Ba3Ti2O7 [Fmm2, orthorhombic] by the RPA on formation and cohesion (on PBEsol's orbitals) (remark: from hcp Ti) → formation energy by the RPA -3.27 eV per atom
Pt2SnSi [P212121, orthorhombic] by the RPA on formation and cohesion (on PBEsol's orbitals) (remark: from white Sn) → formation energy by the RPA -0.59 eV per atom
SnTeS4 [P-3m1, trigonal] by the RPA on formation and cohesion (on PBEsol's orbitals) (remark: from white Sn) → formation energy by the RPA -0.20 eV per atom
tetragonal zirconium dihydride by the RPA on formation and cohesion (on PBE's orbitals) → formation energy by the RPA -0.57 eV per atom, cohesive energy by the RPA 4.09 eV per atom; vs experiment: formation enthalpy -169 kJ/mol (single crystal, 298 K), cohesive energy 4.19 eV per atom
Ba2AuAs [R-3m, rhombohedral] by the RPA on formation and cohesion (on PBEsol's orbitals) (remark: from grey As) → formation energy by the RPA -1.03 eV per atom
MgTiN2 [R-3m] by the RPA on formation and cohesion (on PBE's orbitals) → formation energy by the RPA -1.41 eV per atom, cohesive energy by the RPA 5.27 eV per atom
lanthanum yttrium oxide [P3m1, trigonal] by the RPA on formation and cohesion (on PBEsol's orbitals) → formation energy by the RPA -3.65 eV per atom
Sc2MgGe2 [P4/mbm, tetragonal] by the RPA on formation and cohesion (on PBEsol's orbitals) → formation energy by the RPA -0.74 eV per atom, cohesive energy by the RPA 3.92 eV per atom
Sc2RhSi2 [P4/mbm, tetragonal] by the RPA on formation and cohesion (on PBEsol's orbitals) → formation energy by the RPA -0.99 eV per atom, cohesive energy by the RPA 5.26 eV per atom
LaBi2 [Cmcm, orthorhombic] by the RPA on formation and cohesion (on PBEsol's orbitals) → formation energy by the RPA -0.81 eV per atom
SrRh6Sb4 [P-6m2, hexagonal] by the RPA on formation and cohesion (on PBEsol's orbitals) → formation energy by the RPA -0.59 eV per atom, cohesive energy by the RPA 4.66 eV per atom
(ClOF3)2(Cl2) [P-1, triclinic] by the RPA on formation and cohesion (on PBEsol's orbitals) → formation energy by the RPA -0.23 eV per atom, cohesive energy by the RPA 1.28 eV per atom
cesium tellurite [P-3, trigonal] by the RPA on formation and cohesion (on PBEsol's orbitals) → formation energy by the RPA -1.66 eV per atom, cohesive energy by the RPA 3.44 eV per atom
half-Heusler TiPtSn [F-43m] by the RPA on formation and cohesion (on PBE's orbitals) → formation energy by the RPA -0.90 eV per atom
La2IrSi3 [P6/mmm] by the RPA on formation and cohesion (on PBEsol's orbitals) → formation energy by the RPA -0.89 eV per atom
hexagonal LaBr3 [P63/m] by the RPA on formation and cohesion (on PBEsol's orbitals) → formation energy by the RPA -2.21 eV per atom; vs experiment: formation enthalpy -208 kcal/mol, or -2.25 eV/atom (298 K)
Ba3Al2Sn2 [Immm, orthorhombic] by the RPA on formation and cohesion (on PBEsol's orbitals) (remark: from white Sn) → formation energy by the RPA -0.63 eV per atom
LaIrGe [I41md, tetragonal] by the RPA on formation and cohesion (on PBEsol's orbitals) → formation energy by the RPA -0.80 eV per atom
LiSrAs [P63/mmc, hexagonal] by the RPA on formation and cohesion (on PBEsol's orbitals) → formation energy by the RPA -1.16 eV per atom, cohesive energy by the RPA 3.09 eV per atom
LaGaGe [P-3m1] by the RPA on formation and cohesion (on PBEsol's orbitals) → formation energy by the RPA -0.80 eV per atom
LiSrSb [Pnma, orthorhombic] by the RPA on formation and cohesion (on PBEsol's orbitals) → formation energy by the RPA -1.09 eV per atom, cohesive energy by the RPA 2.98 eV per atom
KAuS2 [P4/mbm, tetragonal] by the RPA on formation and cohesion (on PBEsol's orbitals) → formation energy by the RPA -0.63 eV per atom, cohesive energy by the RPA 2.98 eV per atom
Zr2AgIn [P4/mmm, tetragonal] by the RPA on formation and cohesion (on PBEsol's orbitals) (remark: from hcp Zr and fcc In) → formation energy by the RPA -0.24 eV per atom
Zr4TcB2As [I4/mcm, tetragonal] by the RPA on formation and cohesion (on PBEsol's orbitals) (remark: from hcp Zr and grey As) → formation energy by the RPA -0.89 eV per atom